Calculated properties

Compound  System  Theory  Remark  Result
orthorhombic perovskite-type LaScO3(001)–Pt3Sn(111) interface  -  r2SCAN+rVV10 with HSE06 band edges  -  electron barrier 2.99 eV
Sr4As2O(110) (I4/mmm)/KHoS2(0001) (R-3m) stack  -  r2SCAN+rVV10  -  work of separation 0.83 J/m²; shortest distance across 2.70 Å; interface dipole 1.54 eV
YPt2(100) (Fd-3m)/ScAs(100) (Fm-3m) stack  -  r2SCAN+rVV10  -  work of separation 2.31 J/m²; shortest distance across 2.67 Å; contact potential 0.11 eV
a-Ga0.8Si0.2O0.97N0.42/4H-SiC interface  -  r2SCAN meta-GGA  a learned potential made the glass  insulator density 4.280 g/cm³; insulator's optical permittivity 3.528
MgF2(100) (P42/mnm)/Bi2Te3(0001) (R-3m) stack  -  r2SCAN+rVV10  -  work of separation 0.17 J/m²; shortest distance across 3.19 Å; interface dipole -0.02 eV
Sb2Se3(100) (Pnma) covered by Li2CeP2(10-11) (P-3m1)  -  r2SCAN+rVV10 with HSE06 band edges  -  valence offset (film less substrate) -0.06 eV; conduction offset (film less substrate) 0.03 eV
CoAs on a 6H-SiC(0001) substrate  -  r2SCAN meta-GGA  -  interface energy 1.30 J/m²
P63/mmc La(0001) on I-42d MgSiAs2(110)  -  r2SCAN+rVV10  this method failed a lab check: work of separation  work of separation 2.27 J/m²
Ba2TiSi2O8(110) (P4bm)/B6As(01-12) (R-3m) stack  -  r2SCAN+rVV10  -  work of separation 1.73 J/m²; shortest distance across 1.43 Å
I-42d SiO2(001) on Fm-3m MgO(100)  -  r2SCAN+rVV10 with HSE06 band edges  -  valence offset (film less substrate) -1.52 eV; conduction offset (film less substrate) -0.39 eV
I-42d CuGaTe2(110) on I-42d CuAlTe2(110)  -  r2SCAN+rVV10  this method missed its lab check  conduction offset (film less substrate) -0.73 eV
amorphous Sn0.9Ta0.1O2.05 on GaN  -  r2SCAN with hybrid band edges  a learned potential made the glass; this method failed a lab check: barrier for electrons  electron barrier -0.83 eV
CaAg(010) (Cmcm)/CuTe(001) (Pmmn) stack  -  r2SCAN+rVV10  -  work of separation 1.38 J/m²; shortest distance across 2.97 Å; contact potential -2.04 eV
NiSi(001)/Si(001) interface with Zr substituted for Ni  areal density 0.56 × 10¹⁴ cm⁻²  r2SCAN meta-GGA  another sort of site lies lower; an idealized interface; this method failed its lab check  shift of the electron barrier (doped less clean) -0.05 eV
Ti(10-11)/1L GaSe  -  r2SCAN+rVV10 with HSE06 band edges  the sheet didn't stay whole; this method failed a lab check: a barrier's change between two contacts, against spectra  electron barrier 1.648 eV; hole barrier 1.34 eV
VH2(110) (Fm-3m)/InAs(110) (F-43m) stack  -  r2SCAN+rVV10  -  shortest distance across 2.43 Å; interface dipole -0.55 eV